Computed values

Task: estimate the PBEsol ΔSCF on r²SCAN+rVV10 geometries result for an O atom (in CHO2; bonded to C, and to 2 La of the surface) of reacted HCOOH (split into CHO2 (on La) and H (on O)) on pristine (0001) facet of hexagonal-phase La2O3 (surface coverage 0.83 nm⁻²) (remark: its lab check passed, but had no case like this; other products may be lower; a little less sure, as it converged slowly).
Answer: core-level O 1s binding energy (from the vacuum level of the adsorbate-free surface, calibrated to one measured line) 536.37 eV

Q: What does r2SCAN meta-GGA give for brittle cleavage parallel to the (010) crystallographic plane of Ga2O3 in C2/m (β-Ga2O3 prototype (b < c < a, β = 104°), cleavage through a 1.52 Å gap between atomic layers, each face terminated by both Ga and O)?
A: The traction (at a rigid opening of 0.15 Å) is 24.6 GPa, the traction (at a rigid opening of 0.3 Å) is 35.3 GPa, the traction (at a rigid opening of 0.45 Å) is 39.5 GPa, the traction (at a rigid opening of 0.6 Å) is 38.1 GPa, the traction (at a rigid opening of 0.8 Å) is 32.8 GPa and the traction (at a rigid opening of 1.05 Å) is 25.3 GPa.

Q: What does r²SCAN+rVV10//rev-vdW-DF2 give for the bond-breaking step MoF5* → MoF4* + fluorine adatom on molybdenum (110) with a preadsorbed CH3 density of 7.1 nm⁻² (lateral cell area: 1.12 nm²) (remark: the same calculation in rev-vdW-DF2 missed its lab check on clean surfaces' barriers; the layer rearranges into a higher form than its reference, and a lower one may exist; the barrier may be too high, as the path starts above the reactants' lowest state)?
A: The activation barrier from the adsorbed reactant is 0.57 eV.

Task: estimate the HSE06 + one-dimensional multiphonon theory result for the vacancy–C complex (V_O–C_O) in baddeleyite-type HfO2 (3-fold Hf-coordinated O site (mean distance 2.08 Å) and 3-fold Hf-coordinated O site (mean distance 2.08 Å), total magnetic moment 1 μB for q = +3 and 0 μB for q = +2, metastable configuration for q = +2) (remark: it has rearranged away from the named sites; one charge is never the lowest (negative U); other routes probably dominate; depends on where the coupling is taken; such values missed their lab check badly, and real capture can be far faster).
Answer: direct multiphonon capture cross-section at 300 K (electron capture at charge +3) 7.9e-22 cm², direct multiphonon capture cross-section at 150 K (electron capture at charge +3) 1.3e-22 cm², direct multiphonon capture cross-section at 450 K (electron capture at charge +3) 6.8e-21 cm², direct multiphonon capture coefficient at 300 K (electron capture at charge +3) 7.4e-15 cm³/s and activation energy of the capture cross-section near 300 K (electron capture at charge +3) 0.11 eV

Task: estimate the PBEsol on r²SCAN+rVV10 geometries result for a shorted PbTiO3-based FeCAP (P4mm phase, (001) orientation) with Cu(001) electrodes (17 cation layers, TiO2-terminated, fcc Cu electrodes clamped to the film's in-plane lattice, abrupt interfaces, single-domain state) (remark: the same calculation in r2SCAN+rVV10 missed its lab check; the electrode is strained by up to 8.7%; carriers spilled into the film in r2SCAN+rVV10, so barriers and fields reflect a pinned band edge, not the interface; includes any change in the interface's bonding).
Answer: change in the electron barrier on polarization switching (pointing away from the electrode minus toward it) 0.91 eV

Task: estimate the r²SCAN+rVV10 on r²SCAN geometries result for brittle cleavage parallel to the (210) crystallographic plane of NaCl in Fm-3m (for a stepped cleave in a cell measuring 5.60 by 12.52 Å) (remark: not checked against measurements).
Answer: relaxed work of separation (both faces together, for the lowest structure found in r2SCAN) 0.761 J/m²

Q: What does rev-vdW-DF2 with HSE06 band edges give for interstitial Li in Aurivillius-phase Ta2Bi2SrO9 in Cmc2_1 (Δμi = 0 for all elements, relative to the elemental phases) (remark: a lower state may be missing; not checked against measurements)?
A: The formation energy with Fermi level in mid gap is -1.88 eV and the most stable charge with Fermi level in mid gap is 1 e.

Q: What does r²SCAN-D4/SMD//B3LYP-D4 give for the attack of F⁻(aq) that cleaves the Zr–O linkage in Zr(OSiH3)2(OH)–OSiH3 (a molecular model of zirconium silicate) (explicit solvation by 3 further H2O, 1 mol dm⁻³ etchant, mechanism in which the metal first coordinates the new ligand) (remark: this method missed its lab check; includes the metal's uptake of water; the metal may hold too few waters; forms with a further bridge, which can be much lower, were left out)?
A: The Gibbs energy of the reactant complex relative to the separated reactants (25 °C) is -28.3 kJ/mol, the Gibbs energy of the first transition state relative to the separated reactants (Zr-F forms, 25 °C) is 3.6 kJ/mol, the Gibbs energy of the first intermediate relative to the separated reactants (with the bond whole and a new group other than water on the metal, 25 °C) is -58.0 kJ/mol, the Gibbs energy of the second transition state relative to the separated reactants (2 H transfers, 25 °C) is -26.9 kJ/mol, the Gibbs energy of the second intermediate relative to the separated reactants (with the bond whole and a new group other than water on the metal, 25 °C) is -28.1 kJ/mol and the Gibbs energy of the third transition state relative to the separated reactants (Zr-O breaks, 25 °C) is -6.7 kJ/mol.